When a single V adatom on suspended graphene with a tetravacancy made by removing one C atom and its three neighbours, each of its 6 edge atoms terminated by one H is calculated with HSE06+rVV10 on r²SCAN+rVV10 geometries (remark: the same calculation in r2SCAN+rVV10 missed its lab check), the Eb at the lowest-energy site, relative to the free atom (positive = bound) is 2.17 eV and the ΔE_min (ref. adatom on pristine sheet) is -1.41 eV.
We ran rev-vdW-DF2 on the reaction Mo((CH3)3CN)(NH3)* → Mo((CH3)3CN)* + NH3* on Mo/N-terminated β-Mo2N(001) (remark: this method puts whole depositions too far uphill; the program warned about an electronic state) and found that its ΔEr (each adsorbed species calculated separately) is -0.07 eV.
When an In atom (neighbours O at 2.07, 2.19, 2.22, 2.29 and 2.38 Å; nearest metal Ga at 2.84 Å; 1.95 Å from the defect) with the most spin in its sphere at an O vacancy (charge +1; the missing O was bonded to 1 In, 1 Ga and 1 Zn; nearest metals Ga at 1.6 Å, Zn at 1.8 Å, In at 2.0 Å, Zn at 3.4 Å and In at 3.4 Å) in amorphous InGaZnO₄ quenched at 3 K/ps is calculated with HSE06 on r²SCAN geometries (remark: a learned potential made the glass; this form is never the stable one in HSE06), the integrated s spin density within the atom's PAW sphere is 0.092 electrons, the p component of the local spin magnetization in the PAW sphere is 0.051 electrons and the d-orbital spin population in the atom's PAW sphere is 0.010 electrons.
When the gas-phase dissociative ionization e⁻ + NHBr → NH + Br⁺ + 2 e⁻ is calculated with r²SCAN-D4//ωB97X-D3(BJ) (remark: not checked against measurements), the thermochemical reaction threshold ΔE(0 K) is 14.11 eV.
When polar orthorhombic (Pca2_1) HfO₂, Si on 6.25% of cation sites, uncompensated O vacancies on 3.12% of O sites (fully relaxed, one Hf₃₀Si₂O₆₂ SQS, lowest unconstrained polarization switching pathway found for 32 f.u.) is calculated with HSE06 on r²SCAN+rVV10 geometries (remark: not checked against measurements; the saddle didn't fully converge; the path passes a structure below both polar states; the saddle is unconfirmed; a path that begins at a vacancy wasn't tried), the ferroelectric switching barrier is 66.2 meV per formula unit.
We ran r²SCAN+rVV10 on layered hexagonal phase of AlN containing calcium at 8.33% and germanium at 8.33% of the cation sites, constrained to stay flat (fully relaxed, single Al₄₀Ca₄Ge₄N₄₈ SQS) (remark: not checked against measurements) and found that its energy relative to the wurtzite-type (B4) structure is 251.6 meV per formula unit.
We ran ωB97X-D3(BJ) on gaseous Y(OH)2 (name: dihydroxoyttrium) and found that its yttrium–oxygen distance (centre to ligand) is 2.004 Å and its O–Y–O interatomic angle is 122 degrees.
We ran RPBE on rescaled r²SCAN geometries (VASP) on Ge replacing Sc at the coherent twin interface with (111) twin plane in cubic scandium trialuminide in Pm3̄m (mirror-related twin domains, vs. its bulk position) (remark: not checked against measurements; the reference site may not be converged) and found that its relative energy of the site adjacent to 12 aluminum atoms at a distance of 0.0 Å from the middle of the fault is -0.126 eV and its relative energy of the site adjacent to 12 aluminum atoms at a distance of 2.3 Å from the middle of the fault is -0.139 eV.
We ran rev-vdW-DF2 on r²SCAN+rVV10 geometries on the reaction Si-O + HF → Si-F + H-O of one molecule with one Si-O bond in standard-density a-SiO₂ network prepared by the bond-switch technique (one representative site, d(Si–O) = 1.62 Å, ∠Si–O–Si = 157°, attacked Si bound to 4 O, leaving O to 2 Si) (remark: not checked against measurements; the glass is a bond-switching model) and found that its reactant complex energy with respect to the isolated molecule and the empty glass is -0.25 eV.
When the reaction Mo(Cp)* + O* → Mo(cyclo[CCHCHCHCH])* + OH* on Mo(110) is calculated with harmonic transition-state theory on RPBE//rev-vdW-DF2 (remark: the barrier may be far too high, as the path may not begin at the reactant's lowest pose), the log₁₀(k1/s⁻¹), forward step, per site with θ = 1 for each adsorbed reactant, T = 200 °C is -2.0, the log₁₀(k1/s⁻¹), forward step, per site with θ = 1 for each adsorbed reactant, T = 300 °C is 0.7, the log₁₀(k1/s⁻¹), forward step, per site with θ = 1 for each adsorbed reactant, T = 400 °C is 2.5 and the log10(k_rev/s⁻¹) at 300 °C, per site at unit coverages is 7.8.
We ran HSE06 on Mg on Hf's site next to a vacancy of O in monoclinic HfO2 in P21/c (charge -1, spin 1/2, on the O site with 3 Hf at a mean 2.08 Å, about C1 symmetry, nucleus: O with 2 Hf at 1.98 to 2.07 Å and 1 Mg at 2.03 Å, 3.94 Å from the atom with the most spin) and found that its integrated p spin density inside the atomic PAW sphere is 0.005 electrons.
When HfCl4 adsorbed on a full inhibitor layer of butylamine (bound by BuNH2 → C4H10N* + ½ H2; 2.5 per nm²), less one molecule per cell, on pristine Ru(0001) (in-plane cell area 1.57 nm²) is calculated with r²SCAN+rVV10 (remark: not checked against measurements), the E_ads of the molecule (negative = bound) is -3.04 eV.
We ran transition-state theory on r²SCAN+rVV10 on the reaction Hf(NEtMe)4 → Hf(NEtMe)3* + NEtMe* (Hf(NEtMe)4 = tetrakis(ethylmethylamido)hafnium) at a full inhibitor layer of butanal (bound by butanal → C4H7O* + ½ H2; 4.0 per nm²) on bare W(110) (1.48 nm² cell, gas at 10 Pa) (remark: not checked against measurements; from a constrained structure, not a true saddle; the final products' energy is unknown; the inhibitors move aside, over an unknown barrier; with estimated vibrations) and found that its log10(net TOF / s⁻¹) at 150 °C, without competing reactions is -46.7, its log10(net TOF / s⁻¹) at 250 °C, without competing reactions is -39.2 and its log10(net TOF / s⁻¹) at 350 °C, without competing reactions is -34.0.
When cubic RbTe₂O₆ in Fd3̄m (r2SCAN-relaxed structure) is calculated with PBEsol, the ρ₀λ product (constant mean free path approximation) is 140 ×10⁻¹⁶ Ω m².
We ran PBEsol ΔSCF on r²SCAN+rVV10 geometries on a surface Ru atom (bonded to 6 Al and 4 Ru, and to N and Si of the adsorbate; 0.2 Å above the adsorbate-free surface's top heavy atom; one of 2 alike) beside intact adsorbed SiH2(NMe2)2 on bare RuAl(110) (coverage 1.00 per nm²) (remark: its lab check passed, but had no case like this; at best metastable, as a reacted form is lower) and found that its Ru 3d5/2 relative binding energy (substrate line set to zero) is 0.32 eV.
We ran r²SCAN on an O atom (bonded to 1 Ga and 2 Zn; 3.16 Å from the defect) at an O vacancy holding one H (charge -1; as H on metal; the missing O was bonded to 4 Zn; nearest metals Zn at 1.8 Å, Zn at 1.8 Å, Zn at 2.2 Å, Zn at 2.7 Å and Zn at 3.3 Å) in amorphous gallium-zinc oxide (1:5 Ga:Zn) (remark: such values missed their lab check; a learned potential made the glass; metals trap two of the electrons, and in HSE06 such forms are almost never as stable as charge +1) and found that its ¹⁷O NMR quadrupolar coupling parameter C_Q is 5.03 MHz and its electric field gradient asymmetry parameter is 0.41.
When the reaction BH3(g) → BH2* + H* (dissociative adsorption) at the two atoms of one dimer (bare Si and bare Si) on clean dimer-reconstructed Si(001)-2×1, four dimers per supercell (in-plane supercell area 1.18 nm²) is calculated with HSE06-D3(BJ)//r²SCAN+rVV10 (remark: r2SCAN+rVV10 missed its lab check on barriers), the activation barrier from the adsorbed state is 0.08 eV, the energy of the transition state above the separated reactants is -2.06 eV and the activation energy for the back reaction is 0.02 eV.
When tetragonal (P42/nmc) HfO2 with Ce on 9.38% of the cation sites (stress-free, one quasi-random Hf29Ce3O64 cell) is calculated with r²SCAN+rVV10, the effective CN of Ce is 7.7, the d_mean(Ce), bond length is 2.300 Å, the effective CN of Hf is 6.6, the d_mean(Hf), bond length is 2.143 Å, the effective CN of O is 3.4 and the d_mean(O), bond length is 2.157 Å.
We ran HSE06 (partly with r²SCAN force constants) + T-matrix and Boltzmann transport on an interstitial fluorine atom in B4 zinc oxide (charge state -1, free-carrier scattering neglected, directionally averaged) (remark: the same calculation in r2SCAN missed its lab check on dopants that give free carriers; the defect's scattering is probably a little low) and found that its defect density required to reduce the lattice thermal conductivity by 10% at 300 K is 3.7e+19 cm⁻³ and its defect density required to reduce the lattice thermal conductivity by 50% at 300 K is 4.7e+20 cm⁻³.
We ran PBEsol on the tetragonal P42/nmc phase of HfO₂ with 1.56% of the O sublattice left vacant without charge compensation (Hf₃₂O₆₃ supercell, zero stress) (remark: the same calculation in r2SCAN+rVV10 missed its lab check) and found that its energy referenced to the polar Pca21 structure is 72.9 meV per formula unit.
When monoclinic HfO₂, space group P21/c, with Ba on 6.25% and Mo on 6.25% of cation sites (fully relaxed, single Hf₂₈Ba₂Mo₂O₆₄ SQS) is calculated with r²SCAN (remark: not checked against measurements), the computed band gap (counting any defect levels) is 2.2 eV.
We ran HSE06 on r²SCAN geometries on S dopant on the C sublattice at the Si core of the 30° Shockley partial on the basal plane in hexagonal silicon carbide in P6₃mc (4H polytype, Burgers vector 1/3⟨1-100⟩, line along ⟨11-20⟩, glide plane (0001), core structure: glide set, with its core atoms paired along the line, one defect per 12.3 Å of line) (remark: not checked against measurements) and found that its most stable charge state at the dislocation core with the Fermi level at mid-gap is 2 e, its equilibrium charge state q in the bulk for EF = E_VBM + Eg/2 is 2 e, its Fermi level above the bulk VBM at which the defect at the core changes between charge states +2 and +1 is 2.40 eV, its Fermi level above the bulk VBM at which the defect at the core changes between charge states +1 and 0 is 2.78 eV, its +2/+1 charge-state transition energy in the bulk crystal, away from the dislocation, referenced to the bulk valence band edge is 2.59 eV and its +1/0 charge-state transition energy in the bulk crystal, away from the dislocation, referenced to the bulk valence band edge is 2.80 eV.
We ran LDA on polar orthorhombic Hf₀.₅Zr₀.₅O₂ with Ti substituting for 6.25% of the cations ((001) film with εxx = εyy = 0% in the film plane, one quasirandom Hf₁₅Zr₁₅Ti₂O₆₄ supercell, monodomain, index 1 for the long axis, index 3 for the polarization direction relative to fluorite) (remark: not checked against measurements) and found that its C11 is 398 GPa, its C22 is 401 GPa, its C33 is 384 GPa, its C23 is 132 GPa, its C13 is 121 GPa and its C12 is 159 GPa.
We ran r²SCAN on layered hexagonal phase of AlN containing magnesium at 12.5% and zirconium at 12.5% of the cation sites, constrained to stay flat (fully relaxed, single Al₃₆Mg₆Zr₆N₄₈ SQS) (remark: not checked against measurements) and found that its energy relative to the wurtzite-type (B4) structure is 126.6 meV per formula unit.